Formula  Symmetry  System  Method  Remark  Formation energy [eV]
ZrSn2Se6  P-3m1, no. 164  point defect Se_{i}^×, vs. pure elements, 36 atoms/cell  LDA  doubtful: it includes the strain energy of another functional's geometry  1.01